Computed values

crystal	symmetry	functional	result
monoclinic Ag2Au8Ga	C2/m	DFT-r2SCAN	field gradient Vzz (Ag) -0.75 ×10²¹ V/m²; field gradient's asymmetry (Ag) 0.92; field gradient Vzz (Ga) -2.34 ×10²¹ V/m²; field gradient's asymmetry (Ga) 0.10; quadrupole coupling size (Ga) 9.69 MHz; highest NQR line (Ga) 4.85 MHz
tetragonal YMnIrGe2	I-4m2	DFT-r2SCAN	elastic constant (C11) 213 GPa; elastic constant (C12) 83.8 GPa; elastic constant (C13) 90.6 GPa; elastic constant (C33) 226 GPa; elastic constant (C44) 73.7 GPa; elastic constant (C66) 71.9 GPa
monoclinic La8NiRh2C	P2/m	DFT-r2SCAN	volume 30.9 Å³ per atom
tetragonal BaGaSbF	P4/nmm	r²SCAN+rVV10	permittivity at 633 nm (ε1) 10; permittivity at 633 nm (ε2) 8.9